DFT results

We ran rev-vdW-DF2//r2SCAN+rVV10 on the GaN(0001) surface with 3/4 ML NH2 and 1/4 ML NH3 atop Ga, after substitution of Cl for 1.0 NH2 per nm² (1.05 nm² surface cell) (remark: the polar slab has an unscreened field) and found that its vacuum level shift relative to the unmodified surface, referenced to the electrostatic potential deep in the slab is 0.29 eV. We ran HSE06//r2SCAN+rVV10 on Ge(110):H, one H on each top Ge atom, after substituting Br for 4.4 H per nm² (1.36 nm² surface cell) (remark: r2SCAN+rVV10 missed its lab check on level shifts) and found that its vacuum level shift relative to the unmodified surface, referenced to the electrostatic potential deep in the slab is 1.08 eV. We ran rev-vdW-DF2//r2SCAN+rVV10 on diamond(111), with one H on each top C atom, after replacing 4.6 H per nm² by F (0.88 nm² surface cell) (remark: r2SCAN+rVV10 missed its lab check on level shifts) and found that its vacuum level shift relative to the unmodified surface, referenced to the electrostatic potential deep in the slab is 1.24 eV.